Computed values

When Ir incorporated on the Co sublattice (Ir_Co) in AlCoSi (space group F-43m, no. 216) (substituted fraction x = 1/8) is calculated with LDA, the D(E) averaged from about 0.4 eV below to about 0.4 eV above EF is 0.596 states/eV per atom.
When AlB2-type ScB2 is calculated with LDA, the D(E) averaged from about 0.4 eV below to about 0.4 eV above EF is 0.295 states/eV per atom.
When CuY2Mg3 (space group R-3m, no. 166) is calculated with r2SCAN+D3(BJ)+SOC, the D(E) averaged from about 0.4 eV below to about 0.4 eV above EF is 0.797 states/eV per atom.
When a neutral H interstitial in Ba4SeTe3 (space group Cmmm) (32-atom cell, from the pure elements) is calculated with LDA (remark: doubtful: it includes the strain energy of another functional's geometry), the E_form is 1.28 eV.
We ran PBEsol on AlPdSr2 (space group R3m, no. 160) and found that its D(E) averaged from about 0.4 eV below to about 0.4 eV above EF is 0.863 states/eV per atom.
We ran HISS on the (110) surface of AgCu5 (space group P4/mmm) (7.5 Å film) (remark: doubtful: it includes the strain energy of another functional's geometry) and found that its surface energy per unit area is 1.23 J/m2.
When CoFeP4 (space group P2/m, no. 10) is calculated with PBEsol+DMFT, the highest long-lived on-site d-electron moment in the paramagnetic (PM) phase is 0.282 μB and the largest instantaneous d-shell magnetic moment is 1.573 μB.
When Ta substituting for Ti in a sheet of TiPtSe4 (1 in 6) is calculated with vdW-DF3-opt1 (remark: doubtful: it includes the strain energy of another functional's geometry), the ΔE_sub is 1.29 eV.